First-principles data

[r2SCAN] B2 NiMn (space group Pm-3m), Rh_Ni center, 1 out of 16: substitution energy E_sub = -0.4 eV
[r2SCAN-L] MoB (molybdenum monoboride) (space group C2/c), Ru_Mo center, 1 out of 14: DOS within ~0.4 eV of EF = 0.452 states/eV per atom
[r2SCAN+D3(BJ)] BaSi4O9 (space group P-6c2): heat of formation = -3.1 eV atom⁻¹
[HISS] KLi2NiO2 (space group I4/mmm): magnetic moment per atom = 0.2 μB/atom
[PBEsol] Rb2CaZn2S4 (space group C2/m): Hill shear modulus = 19.85 GPa, Young's modulus E in the Hill approximation = 49.49 GPa, highest Γ-point phonon frequency of the simulation cell = 324.2 cm^-1, Hill-averaged Poisson ratio = 0.246, isotropic aggregate VP = 4.061 km/s, aggregate shear-wave velocity VS = 2.356 km/s
[MACE-MPA-0 (machine-learned potential)] Pd3CuGa2(110) surface (space group P4/mmm), 8.9-Å-thick slab: surface energy = 0.9 J/m2
[mTASK] AsS2 (space group C2), 2D sheet, 2 monolayers: calculated Eg^dir = 3.429 eV
[evGW0@r2SCAN] Al2Si2P3Br3 (space group P31m), 2D sheet, 1-layer slab: calculated Eg^dir = 4.503 eV
[r2SCAN+D3(BJ)-ATM] Sn3Si4C3 (space group P1), V_Si (q = 0) center (site 3 of 4), simulation box of 30 atoms (remark: doubtful: a label or description may not fit the structure that was computed): DOS within ~0.4 eV of EF = 0.195 states/eV per atom
[r2SCAN] RhCo2Ni(110) surface (space group P4mm), 7.2-Å-thick slab: magnetic moment per atom = 1.4 μB/atom
[HSE06] Zr3CN (space group R3m), V_Zr (q = 0) center (next to 3 C and 3 N), 35-atom host supercell, chemical potentials taken from the elemental phases (remark: doubtful: it includes the strain energy of another functional's geometry): defect formation enthalpy ΔHf = 5.9 eV
[rev-vdW-DF2] Zr2NbIn, (110) film, about 12 Å thick, with Pb for the outermost In: DOS within ~0.2 eV of EF = 1.171 states/eV per atom
[r2SCAN] PbSnSeTe (space group P2/m), Te_Sn (q = 0) center, simulation box of 32 atoms: calculated energy gap between occupied and unoccupied states = 0.000 eV
[TM] Sn3Se4(001) surface (space group C2/m), 12.4-Å-thick slab: DOS within ~0.2 eV of EF = 0.158 states/eV per atom
[r2SCAN] RuPt (space group R-3m): unit-cell parameter a = 2.715 angstrom, c lattice constant = 27.14 angstrom, ρ_calc = 17.03 g/cc, avg. NN distance rNN = 2.641 angstrom, closest atom–atom distance = 2.566 angstrom
[PBEsol] SrH2PbO2Br2 (space group Cm): lowest zone-center optical phonon frequency (negative if imaginary) = 49.52 cm^-1